monoclinic Lu2Si2O7 in P2_1/c by r²SCAN → total magnetic moment per atom 0.00 Bohr magnetons per atom
trigonal PbSb4Te7 in P-3m1 by rev-vdW-DF2 → total magnetic moment per atom 0.00 Bohr magnetons per atom
rhombohedral Sc2NbMo2C4H in R-3m by GGA-PBEsol (remark: the magnetic order is undecided) → total magnetic moment per atom 0.04 Bohr magnetons per atom
rhombohedral TiNb3V7Mo in R3m by r²SCAN → total magnetic moment per atom 0.00 Bohr magnetons per atom
orthorhombic BaAg2SnSe4 in I222 by r²SCAN → total magnetic moment per atom 0.00 Bohr magnetons per atom
rhombohedral MgAg3 in R-3m by r²SCAN → total magnetic moment per atom 0.00 Bohr magnetons per atom
monoclinic Cs5SnP3 in C2/m by r²SCAN → total magnetic moment per atom 0.00 Bohr magnetons per atom
trigonal Rb5Na2Er3(IO3)F15 in P3m1 by r2SCAN+rVV10 (remark: 4f moments left out) → total magnetic moment per atom 0.00 Bohr magnetons per atom
trigonal LiCaPO4 in P31c by PBE0 → total magnetic moment per atom 0.00 Bohr magnetons per atom
rhombohedral WSeS in R3m by r2SCAN+rVV10 → total magnetic moment per atom 0.00 Bohr magnetons per atom
beta-MnS by r²SCAN → total magnetic moment per atom 0.00 Bohr magnetons per atom
cubic Cd2Ni3TeO8 in P4_332 by r2SCAN+U → total magnetic moment per atom 0.00 Bohr magnetons per atom
rhombohedral Ni3GeO6 in R-3 by r2SCAN+U → total magnetic moment per atom 0.00 Bohr magnetons per atom
MgAs2Br2 in R-3m by HSE06+D3 → total magnetic moment per atom 0.00 Bohr magnetons per atom
orthorhombic ordered ZnAs0.5P0.5 in Pca2_1 by r²SCAN → total magnetic moment per atom 0.00 Bohr magnetons per atom
hexagonal CuCrS2 in P6_3mc by r2SCAN+rVV10 → total magnetic moment per atom 0.00 Bohr magnetons per atom